{"compound": "HgCd2Te3", "space_group": "Cmc21, #36", "system": "temperature: 300", "method": "DFT-r2SCAN", "largest eigenvalue of κ_lat (r2SCAN, phonon BTE, T = 300 K) [W/(m K)]": 1.11, "directionally averaged lattice thermal conductivity κl at 300 K for a monoisotopic composition (Peierls–Boltzmann equation, r2SCAN) [W/(m K)]": 0.98, "four-phonon contribution to the total scattering rate of heat-carrying phonons at 300 K (BTE, r2SCAN) [%]": 32.8, "Λ at κ_cum/κL = 0.5 (r2SCAN phonon BTE, 300 K) [nm]": 56.0, "lattice thermal conductivity along the a axis at 300 K from the Boltzmann transport equation with r2SCAN [W/(m K)]": 0.93, "b-axis lattice thermal conductivity at 300 K from the Boltzmann transport equation with r2SCAN [W/(m K)]": 0.89}
{"compound": "breyite (CaSiO3)", "space_group": "P-1", "method": "DFT-r2SCAN", "largest eigenvalue of κ_lat (r2SCAN, phonon BTE, T = 300 K) [W/(m K)]": 3.61}